Compound & Symmetry & Case & Functional & Result \\
\hline
AuCu$_{3}$P$_{4}$N$_{8}$ & P$\bar{4}$ & H$_{i}$ defect & r2SCAN, against HSE06's band edges & defect donor level below the conduction band edge 0.90 eV; acceptor ionization energy ΔE$_{A}$ from the valence band edge 2.12 eV; depth of the deepest CTL from the closest band edge 0.90 eV; formation energy of H_i⁺ at the VBM relative to H$_{2}$ gas 0.35 eV \\
pyrite-type CdSe$_{2}$ & Pa$\bar{3}$ & H$_{i}$ defect & r2SCAN+rVV10, against HSE06's band edges & defect donor level below the conduction band edge 1.18 eV; acceptor ionization energy ΔE$_{A}$ from the valence band edge 0.32 eV; depth of the deepest CTL from the closest band edge 0.32 eV; H⁺ interstitial formation energy at the valence band edge 1.29 eV \\
CuHgBe2GaTe5 & C2221 & interstitial H & r2SCAN+rVV10, against HSE06's band edges & defect donor level below the conduction band edge 1.05 eV; acceptor ionization energy ΔE$_{A}$ from the valence band edge 0.39 eV; depth of the deepest CTL from the closest band edge 0.39 eV; H⁺ interstitial formation energy at the valence band edge 1.37 eV \\
sulvanite-type copper tantalum selenide & - & As$_{Se}$ defect & r2SCAN, against HSE06's band edges & defect donor level below the conduction band edge 2.20 eV \\
Li2PbTe2 & P-3m1 & interstitial H & r2SCAN, against HSE06's band edges & defect donor level below the conduction band edge 1.04 eV; acceptor ionization energy ΔE$_{A}$ from the valence band edge 1.11 eV; depth of the deepest CTL from the closest band edge 1.04 eV; formation energy of H_i⁺ at the VBM relative to H$_{2}$ gas 0.93 eV \\
Ta$_{4}$Tl$_{2}$O$_{11}$ & C2/c & N$_{O}$ defect & r2SCAN, against HSE06's band edges & defect donor level below the conduction band edge 2.54 eV \\
Be$_{3}$ZnTe$_{4}$ & P6$_{3}$mc & H$_{i}$ defect & r2SCAN+rVV10, against HSE06's band edges & defect donor level below the conduction band edge 1.85 eV; acceptor ionization energy ΔE$_{A}$ from the valence band edge 0.63 eV; depth of the deepest CTL from the closest band edge 0.63 eV; H⁺ interstitial formation energy at the valence band edge 1.58 eV \\
ZnMgTeSe & R3m & H$_{i}$ defect & r2SCAN, against HSE06's band edges & defect donor level below the conduction band edge 1.45 eV; depth of the deepest CTL from the closest band edge 0.83 eV; acceptor ionization energy ΔE$_{A}$ from the valence band edge 0.83 eV; H⁺ interstitial formation energy at the valence band edge 1.23 eV \\
NaCuHgHfO4 & Pbcm & Ni on Cu's site & r2SCAN, against HSE06's band edges & defect donor level below the conduction band edge 2.29 eV; depth of the deepest CTL from the closest band edge 1.12 eV; acceptor ionization energy ΔE$_{A}$ from the valence band edge 2.04 eV; classical capture barrier 0.34 eV; acceptor-related emission peak energy 1.12 eV \\
BeSiN$_{2}$ (beryllium silicon nitride) & Pca2$_{1}$ & F$_{i}$ defect & r2SCAN, against HSE06's band edges & defect donor level below the conduction band edge 3.93 eV; depth of the deepest CTL from the closest band edge 2.41 eV; acceptor ionization energy ΔE$_{A}$ from the valence band edge 2.41 eV \\
CdZnTe2 & R3m & interstitial H & r2SCAN, against HSE06's band edges & defect donor level below the conduction band edge 0.65 eV; acceptor ionization energy ΔE$_{A}$ from the valence band edge 0.98 eV; depth of the deepest CTL from the closest band edge 0.65 eV; H⁺ interstitial formation energy at the valence band edge 1.08 eV \\
YOF (yttrium oxide fluoride) & Pnma & Na$_{i}$ defect & r2SCAN, against HSE06's band edges & defect donor level below the conduction band edge 1.15 eV; depth of the deepest CTL from the closest band edge 1.15 eV \\
ZnCaS$_{2}$ & P6$_{3}$mc & Sb$_{S}$ defect & r2SCAN, against HSE06's band edges & defect donor level below the conduction band edge 1.93 eV; Sb acceptor ionization energy 1.45 eV \\
Lu$_{2}$Si$_{2}$O$_{7}$ (lutetium disilicate) & P4$_{1}$2$_{1}$2 & F$_{O}$ defect & r2SCAN, against HSE06's band edges & defect donor level below the conduction band edge 1.63 eV; acceptor ionization energy ΔE$_{A}$ from the valence band edge 5.40 eV; deepest-level depth for F 1.63 eV \\
wurtzite-kesterite CZSiS & - & H$_{i}$ defect & r2SCAN, against HSE06's band edges & defect donor level below the conduction band edge 1.75 eV; depth of the deepest CTL from the closest band edge 1.31 eV; acceptor ionization energy ΔE$_{A}$ from the valence band edge 1.31 eV; H⁺ interstitial formation energy at the valence band edge 0.77 eV \\
AlGaSb$_{2}$ & I$\bar{4}$2d & H$_{i}$ defect & r2SCAN, against HSE06's band edges & defect donor level below the conduction band edge 0.93 eV; acceptor ionization energy ΔE$_{A}$ from the valence band edge 0.46 eV; depth of the deepest CTL from the closest band edge 0.46 eV; H⁺ interstitial formation energy at the valence band edge 1.45 eV \\
InS (indium(II) sulfide) & Pnnm & H$_{i}$ defect & r2SCAN, against HSE06's band edges & defect donor level below the conduction band edge 0.50 eV; depth of the deepest CTL from the closest band edge 0.50 eV; acceptor ionization energy ΔE$_{A}$ from the valence band edge 1.70 eV; H⁺ interstitial formation energy at the valence band edge 0.11 eV \\
AlCdMgAgS$_{4}$ & I$\bar{4}$ & Pd$_{Ag}$ defect & r2SCAN+rVV10, against HSE06's band edges & defect donor level below the conduction band edge 2.10 eV; acceptor ionization energy ΔE$_{A}$ from the valence band edge 1.94 eV; depth of the deepest CTL from the closest band edge 0.99 eV; acceptor-related emission peak energy 1.45 eV; classical capture barrier 1.06 eV \\
AgSi2P3 & Cc & interstitial H & r2SCAN, against HSE06's band edges & defect donor level below the conduction band edge 0.06 eV; acceptor ionization energy ΔE$_{A}$ from the valence band edge 0.82 eV; depth of the deepest CTL from the closest band edge 0.06 eV; H⁺ interstitial formation energy at the valence band edge 0.82 eV \\
La2Be2O5 & C2/c & interstitial H & r2SCAN, against HSE06's band edges & defect donor level below the conduction band edge 1.90 eV; acceptor ionization energy ΔE$_{A}$ from the valence band edge 3.77 eV; depth of the deepest CTL from the closest band edge 1.90 eV; formation energy of H_i⁺ at the VBM relative to H$_{2}$ gas -2.07 eV \\
GaCaSiN$_{3}$ & Cc & As$_{Ga}$ defect & r2SCAN, against HSE06's band edges & defect donor level below the conduction band edge 2.27 eV; acceptor ionization energy ΔE$_{A}$ from the valence band edge 3.69 eV; depth of the deepest CTL from the closest band edge 2.27 eV \\
B$_{2}$AsP & Cmmm & H$_{i}$ defect & r2SCAN, against HSE06's band edges & defect donor level below the conduction band edge 0.81 eV; acceptor ionization energy ΔE$_{A}$ from the valence band edge 0.78 eV; depth of the deepest CTL from the closest band edge 0.39 eV; H⁺ interstitial formation energy at the valence band edge 2.05 eV \\
Ge3Ir2Te3 & R-3 & interstitial H & r2SCAN+rVV10, against HSE06's band edges & defect donor level below the conduction band edge 0.73 eV; acceptor ionization energy ΔE$_{A}$ from the valence band edge 0.16 eV; depth of the deepest CTL from the closest band edge 0.16 eV; H⁺ interstitial formation energy at the valence band edge 1.10 eV \\
chalcopyrite copper gallium ditelluride & - & H$_{i}$ defect & r2SCAN, against HSE06's band edges & defect donor level below the conduction band edge 0.71 eV; acceptor ionization energy ΔE$_{A}$ from the valence band edge 0.61 eV; depth of the deepest CTL from the closest band edge 0.61 eV; H⁺ interstitial formation energy at the valence band edge 1.44 eV \\